Calculated properties

| crystal | symmetry | method | calculated bandgap [eV] | experimental value |
|---|---|---|---|---|
| monoclinic GeSi2 | No. 12 | PBE+rVV10L | 0.49 | - |
| WMoN2Br2 | P-6m2 | r2SCAN | 0.00 | - |
| rhombohedral GeS (germanium monosulfide) | No. 160 | LDA | 0.38 | GeS (orthorhombic, Pnma): band gap 1.8 eV |
| monoclinic ordered Ga0.5Al0.5As0.75Sb0.25 | No. 6 | WC | 0.50 | - |